{"compound": "Zn3S2Te", "space_group": "R3m, No. 160", "system": "Mg_Zn (next to 3 S and 1 Te), 1 out of 12", "method": "r²SCAN", "substitution energy [eV]": -1.37}
{"compound": "Cs2GeAs2", "space_group": "Ibam, No. 72", "system": "Te_As, 1 out of 12", "method": "PBEsol+D3(BJ)", "remark": "doubtful: it includes the strain energy of another functional's geometry", "substitution energy [eV]": -0.08}
{"compound": "Pd3NiSe8", "space_group": "C2/m", "system": "S substituting for Se (site 2 of 3), 1 in 24", "method": "r2SCAN+D3(BJ)", "substitution energy [eV]": 0.00}
{"compound": "δ′-NbN", "space_group": "P6_3/mmc, No. 194", "system": "Zn_Nb, 1 out of 18", "method": "r²SCAN", "substitution energy [eV]": 3.44}
{"compound": "Cu3Sn", "space_group": "P6_3/mmc, No. 194", "system": "Ta_Cu, 1 out of 18", "method": "optB88-vdW", "remark": "doubtful: it includes the strain energy of another functional's geometry", "substitution energy [eV]": 1.12}
{"compound": "BaSrMn2O5", "space_group": "P4/mmm, No. 123", "system": "Ni_Mn, 1 out of 8", "method": "PBEsol", "remark": "not the ground state", "substitution energy [eV]": 1.53}
{"compound": "Y2NiAl4Si2", "space_group": "C2/m, No. 12", "system": "Pd_Ni, 1 out of 4", "method": "r²SCAN", "substitution energy [eV]": -0.26}
{"compound": "Sc2Zr3N4", "space_group": "P-3m1, No. 164", "system": "Bi_Sc, 1 out of 8", "method": "HSE06", "substitution energy [eV]": 8.07}
{"compound": "V3Ni", "space_group": "Pm-3n", "system": "Zr substituting for V, 1 in 24", "method": "r2SCAN+SOC", "remark": "doubtful: it includes the strain energy of another functional's geometry", "substitution energy [eV]": 0.81}
{"compound": "CoNi3Al4", "space_group": "P4/mmm", "system": "Fe substituting for Co, 1 in 8", "method": "PBEsol", "substitution energy [eV]": 0.30}
{"compound": "Sr2SbBr", "space_group": "R-3m, No. 166", "system": "Te_Sb, 1 out of 7", "method": "r²SCAN", "remark": "doubtful", "substitution energy [eV]": -0.76}
{"compound": "CsSiP2O7F", "space_group": "P2_1, No. 4", "system": "Ge_P (site 2 of 2), 1 out of 8", "method": "r2SCAN+D3(BJ)", "substitution energy [eV]": 5.10}
{"compound": "La3SnO3", "space_group": "P-1, No. 2", "system": "Se_O (site 3 of 3), 1 out of 12", "method": "SevenNet-l3i5 (machine-learned potential)", "substitution energy [eV]": 3.30}
{"compound": "Ga3AlNP3", "space_group": "Pmm2, No. 25", "system": "Si_Ga (site 3 of 3), 1 out of 12", "method": "LDA", "remark": "doubtful: it includes the strain energy of another functional's geometry", "substitution energy [eV]": 0.79}
{"compound": "Cu2InSeS2", "space_group": "Cc", "system": "As substituting for Se, 1 in 6", "method": "PET-OMat-S (machine-learned potential)", "substitution energy [eV]": 1.05}
{"compound": "PtNi2Cu5", "space_group": "Pbam, No. 55", "system": "Zn_Pt, 1 out of 4", "method": "r2SCAN+SOC", "remark": "doubtful: it includes the strain energy of another functional's geometry", "substitution energy [eV]": -0.17}